Simulation summary

Calculations on KBa₃Ti₄H₄O₈ [P4/mmm] with SCAN yield a total magnetic moment per atom of 0.00 μB per atom.
With HSE06+D3, we obtain for MgTeO₃ [R-3] a total magnetic moment per atom of 0.00 μB per atom.
With r2SCAN+rVV10, we obtain for K₂MnV₂O₇ [C2/c] a total magnetic moment per atom of 0.00 μB per atom.
With r2SCAN, we obtain for LiPd₂Cu₂ [Amm2] a total magnetic moment per atom of 0.00 μB per atom.
Calculations on Sc₃HfN₄ [Cmmm] with r2SCAN+rVV10 yield a total magnetic moment per atom of 0.00 μB per atom.
Calculations on DyMgPdAg [F-43m] with r2SCAN (remark: 4f moments left out) yield a total magnetic moment per atom of 0.00 μB per atom.
Calculations on La₃Bi₂Te₃ [P4/nmm] with PBEsol yield a total magnetic moment per atom of 0.00 μB per atom.
With r2SCAN+rVV10, we obtain for Rb₂GeSbS₄I [P2₁] a total magnetic moment per atom of 0.00 μB per atom.
With PBEsol, we obtain for Nb₄BAs₃ [P6₃/mmc] a total magnetic moment per atom of 0.00 μB per atom.
Calculations on BeIn₆Te₄ [P6₃mc] with r2SCAN yield a total magnetic moment per atom of 0.00 μB per atom.
Calculations on Sc₈Tc₄Cu₃Au [Pm-3m] with r2SCAN yield a total magnetic moment per atom of 0.00 μB per atom.
With r2SCAN, we obtain for Ag2AlO2 [P-3m1] a total magnetic moment per atom of 0.00 μB per atom.
With r2SCAN, we obtain for WRh2 [Cmcm] a total magnetic moment per atom of 0.00 μB per atom.
With r2SCANh, we obtain for Li2Zn3GeP4 [P-42m] a total magnetic moment per atom of 0.00 μB per atom.
Calculations on Sr2PbO4-type Mn₂GeO₄ with r2SCAN+U yield a total magnetic moment per atom of 0.00 μB per atom.
With r2SCAN+rVV10, we obtain for Cu₃PSe₂S₂ [Pmn2₁] a total magnetic moment per atom of 0.00 μB per atom.
Calculations on Li₂MgF₄ [R-3m] with rev-vdW-DF2 yield a total magnetic moment per atom of 0.00 μB per atom.
With r2SCAN, we obtain for LaPt₂O₄ [I4₁/a] a total magnetic moment per atom of 0.00 μB per atom.
Calculations on Tl₄RuF₆ [R-3c] with r2SCAN yield a total magnetic moment per atom of 0.00 μB per atom.
Calculations on MgZn2-type YTc₂ with r2SCAN yield a total magnetic moment per atom of 0.00 μB per atom.
Calculations on Hf2Nb2Te [P4/nmm] with r2SCAN+rVV10 yield a total magnetic moment per atom of 0.00 μB per atom.
Calculations on Hf₄C₃Br₂ [P-3m1] with r2SCAN yield a total magnetic moment per atom of 0.00 μB per atom.
With r2SCAN, we obtain for MgBeSiO₄ [Cmcm] a total magnetic moment per atom of 0.00 μB per atom.
With r2SCAN, we obtain for TiTa₇ [Pm-3] a total magnetic moment per atom of 0.00 μB per atom.